Calculated properties

crystal; space group; functional; result
Pt8Ga2Si; C2/m; r2SCAN meta-GGA; "occupation n_3p per Si atom 2.7; occupied Si 3p band center relative to the Fermi level -5.48 eV"
HfAg3Cl8; C222, no. 21; r²SCAN+rVV10; "occupation n_4d per Ag atom 9.8; occupied Ag 4d band center relative to the Fermi level -2.53 eV; occupation n_5d per Hf atom 2.4; occupation n_3p per Cl atom 5.4; occupied Cl 3p band center relative to the Fermi level -2.97 eV"